First-principles data

| Crystal | Symmetry | System | Method | Remark | Calculated E_gap [eV] | measured |
|---|---|---|---|---|---|---|
| NaLiTeO4 | I-4 | +0.8% uniaxial strain along [110] | evGW0@r2SCAN | - | 6.80 | - |
| YSc3P4 | Pm-3m | - | HSE06 | - | 0.00 | - |
| ScZr2N3 | P-3m1 | - | HISS+SOC | - | 0.00 | - |
| BaSrLi | I4mm | - | HISS | - | 0.00 | - |
| Sr4YSc7O16 | Pm | at 2 GPa | B1WC | - | 4.95 | - |
| WC-type ZrSe | - | - | WC | - | 0.00 | - |
| LiGaO2 | I-42d | - | HSE06 | - | 5.08 | LiGaO2 (Pna21): band gap 5.2 eV |
| ordered AlAs0.75Sb0.25 | R3m | - | MS-B86bl | - | 0.94 | - |
| AlNbO4 | F-43m | - | LDA | - | 5.05 | - |
| ScAlNb2O8 | P2 | - | LDA | - | 3.12 | - |
| Ge3SeS5 | R3 | on the lattice of Pt3SeS5 | HSE06+D3(BJ) | doubtful: it relaxed to a cell whose proportions differ from the given one's by over 8% | 0.00 | - |
| Au3Sn4 | C2/m | - | HSE06 | - | 0.00 | - |
| CsRbPb2STe2 | Cm | +5.4% shear strain between [001] and [010] | LDA | - | 0.83 | - |
| K4Cu4SeS3 | Imm2 | +2.4% biaxial strain in the (010) plane | HSE06 | - | 1.45 | - |
| Cs2SrMgBr6 | Fm-3m | - | PBEsol+SOC | - | 3.75 | - |
| Mn2N | P63/mmc | at 2 GPa | LDA | - | 0.00 | - |
| ordered Mg0.5Zn0.5Se | P-4m2 | at 4 GPa | SOGGA | - | 1.99 | - |
| Ba2Ga2Al2Se7S | Cm | - | HSE06 | - | 2.97 | - |
| ordered InZr0.5Ti0.5 | P4mm | - | r2SCAN+rVV10 | - | 0.00 | - |
| PtAg2Cu3 | P2/m | on the lattice of NiAg2Cu3 | HSE06 | - | 0.00 | - |
| RbAgSe | P4/nmm | - | CAM-B3LYP | - | 3.97 | - |
| InGa2Al2As5 | Imm2 | - | LDA | - | 0.51 | - |
| MgRh2Al | P4/mmm | - | PBEsol | - | 0.00 | - |
| Mg2PtSi | P63/mmc | - | LDA | - | 0.00 | - |
| HfZr2O | Cmmm | - | HSE06 | - | 0.00 | - |
| MgTiSe3 | R-3 | on the lattice of MgSiSe3 | PBEsol+SOC | doubtful: the gap is so narrow that the bands may be crossed or inverted | 0.13 | - |
| Ga4BP4Sb | R3m | at 9 GPa | rev-vdW-DF2 | - | 0.00 | - |
| ScAl2N3 | Immm | - | HSE06 | - | 2.58 | - |
| Sr4IrAu | P4/mmm | - | HSE06 | - | 0.00 | - |
| B19 AuCd | Pmma | - | HSE06 | - | 0.00 | - |
| rock-salt SrO | Fm-3m | -1.6% biaxial strain in the (001) plane | r2SCAN+D3(BJ)-ATM | - | 3.73 | unstrained SrO (Fm-3m): band gap 5.7 eV |
| ordered In0.75Al0.25N | R-3m | - | PBEsol | - | 0.84 | - |